Calculated properties

one-shot HSE06 on r2SCAN+rVV10 orbitals and geometries run on slab model of the tetragonal ZrO₂ (110) surface (P42/nmc, free-standing, 6 cation layers), Miller indices refer to a 3.6 × 3.6 × 5.2 Å cell, 1 O per 26 Å² cell on each surface replaced by 2 F each (remark: not checked against measurements; it may have no barrier to the lower form; only metastable) finished: E_surf (mean of both faces, relative to the crystal and free HF and H2O at 0 K) = 0.27 J/m^2, energy with respect to the bulk monoclinic (P21/c) phase and isolated HF and H₂O molecules at 0 K = 171.7 meV per cation, reaction energy relative to the bare film per O replaced by 2 F, consuming HF and releasing H₂O (negative if favorable) = -2.497 eV, ionisation energy minus that of the adsorbate-free film (taken from the bulk valence band edge, mean of both sides) = 0.41 eV
r2SCAN on r2SCAN+rVV10 geometries run on antipolar o-HfO₂ (010) film (Pbca, freestanding, 4 cation layers thick), Miller indices referred to a 10.0 × 5.2 × 5.0 Å cell, clean surface (remark: not checked against measurements; it may have no barrier to the lower form; only metastable) finished: E_surf (mean of both faces) = 1.91 J/m^2, energy above the bulk monoclinic (P21/c) polymorph = 794.5 meV per cation, vacuum-level difference ΔE_vac between the two sides (absolute value) = 0.00 eV